At the DFT (PBEsol) level, Cs4SrSn3Se9 (space group R3) shows a calculated largest spacing between adjacent energy levels near the Fermi level of 1.636 eV and a calculated energy gap between occupied and unoccupied states of 1.636 eV. According to rev-vdW-DF2, TiSn2TaSe3S5 (space group Pm) has a DOS within ~0.4 eV of EF of 0.286 states/eV per atom and a mixing energy relative to TiSn2TaS8 and TiSn2TaSe8 in the P2/m structure of 0.974 meV per atom. At the HISS level, Tl at the Ga position in CaRh2GaSi (space group P4/nmm) (1/6 substitution) shows a DOS within ~0.4 eV of EF of 0.260 states/eV per atom. At the hybrid DFT (HSE06) level, ZrTiN (space group Pmmn) shows a DOS within ~0.4 eV of EF of 0.508 states/eV per atom, a polycrystalline shear modulus in the Voigt-Reuss-Hill approximation of 98.46 GPa, a VRH-averaged elastic modulus E of 246.8 GPa and a VRH Poisson's ratio of 0.253.